We ran r2SCAN+rVV10 on YBiSnO₆ in P321 and found that its calculated energy gap is 1.4 eV.